DFT results

Pr2MgCu2Ag4 (space group C2/m, #12) by a learned potential, quasi-harmonic to first order, on a structure that the potential relaxed and DFT didn't -> αL (directional avg., 300 K, ML potential) 17.8 ×10⁻⁶ K⁻¹, mean αL (ML potential, 300–1000 K) 18.2 ×10⁻⁶ K⁻¹, MLIP-predicted mode-averaged Gruneisen parameter at T = 300 K 2.01, thermal pressure coefficient αK_T at 300 K (MLIP) 4.16 MPa/K
rhombohedral RbGeBr3 (space group R3m) by G₀W₀@r2SCAN (with r2SCAN's spin-orbit coupling added) -> calculated lowest direct G₀W₀ quasiparticle gap including SOC 2.69 eV, calculated G₀W₀+SOC gap difference Eg(direct) − Eg(fundamental) 0.00 eV
B3PS2 (space group R3m, #160) by hybrid DFT (HSE06) -> calculated minimum vertical gap between the valence and conduction bands 3.57 eV, density 2.50 g/cc, decomposition energy ΔEd (compound minus competing phases) 59 meV per atom
Rb2Cr2O7 (space group C2/c) by DD-r2SCANH with spin-orbit coupling -> Eg^dir − Eg (DD-r2SCANH) 0.02 eV
PbMgF4 (space group Cmc21, #36) by hybrid DFT (HSE06) -> calculated VBM–CBM gap 6.36 eV
Sr6Si2NH (space group I4/m, #87), gap: HSE06, wavelength: 589, thickness: 500 by r2SCAN with independent particles and HSE06's gap, at long wavelengths -> static refractive index in the independent-particle approximation 3.34, Δn(ω→0) in the IPA 0.132
zircon-type scandium orthophosphate (space group I41/amd, #141) by r2SCAN+rVV10 -> maximum zone-center phonon frequency without the nonanalytic correction 1086 1/cm, phonon frequency ω of the strongest Raman-active mode with 120 < ω < 400 cm⁻¹ 339 1/cm, differential Raman cross-section per unit volume of the most intense peak between 120 and 400 cm⁻¹ 62.9 10⁻⁹ per cm and steradian, total Raman efficiency S_tot in the 120–400 cm⁻¹ window without LO lines 113.4 10⁻⁹ per cm and steradian, area of the dominant Raman band in the 120–400 cm⁻¹ window normalised to the whole-spectrum area 20 %
SrZnAl (space group Pnma) by r2SCAN, from the optical spectrum -> plasma frequency of the conduction electrons 3.57 eV
Li6Au7Al16 (space group Fm-3m, #225), wavelength: 633, thickness: 10 by DFT (PBEsol) -> minimum plasma frequency over polarization directions 3.13 eV, plasma frequency anisotropy ωp,mid/ωp,max along the principal axes 1, power reflection coefficient at 633 nm 59 %, localised surface plasmon Q factor (−ε1/ε2) for 633 nm light 0.00, lightness L* 83, CIELAB red–green component 0.00
CuAlSi2As4 (space group I-4) by a calculation of effective masses (r2SCAN on HSE06's structure, without spin-orbit coupling) -> lowest hole effective mass in any crystal direction 0.39 m0, highest hole effective mass in any crystal direction 0.44 m0, splitting between the top two valence bands at the VBM 0.07 eV, smallest splitting between the lowest and next conduction bands near the conduction band minimum 0.10 eV, minimum splitting between the top two valence bands near the VBM 0.02 eV, larger of the average electron and hole effective masses in r2SCAN 0.42 m0
TiNb3 (space group Cmcm, #63) by DFT (r2SCAN) -> ΔHf 0.02 eV atom⁻¹
MgRu2Si2 (space group I4/mmm, #139) by DFT (r2SCAN) -> net spin moment 0.00 μB/atom